DFT results

1. Zn2GeS4 (space group I-4): DFT (r2SCAN) E_form -0.71 eV atom⁻¹
2. W2FeSn (space group Pmmm, No. 47): DFT (r2SCAN) mass density 12.53 g/cm³, E_hull (compound itself excluded from the hull) 91 meV per atom, cohesion energy 5.87 eV atom⁻¹, N(E_F) 0.50 per eV per atom
3. NbFe4Si2 (space group P42/mnm), double counting: fixed, bands: r2scan, kelvin: 600: r2SCAN+DMFT at 600 K with a fixed double counting magnetic-ion contribution to the states at the poorer edge of the DMFT gap (0 if there is no gap or a wide band sets it) 0.00 %
4. La2ScN3 (space group C2/m, No. 12): DFT (r2SCAN) theoretical energy band gap 0.66 eV